Calculated properties

ordered Zr0.5Ti0.5O2 (Pmc2_1, #26), chlorine at the oxygen position (Cl_O) (next to 1 Ti and 2 Zr), 1-in-16 replacement | PBEsol | lattice constant a 3.800 Å | lattice constant b 9.551 Å | lattice constant c 6.003 Å | mean distance from the doped site to its 3 nearest neighbours 2.712 Å | change in volume per atom -1.360 %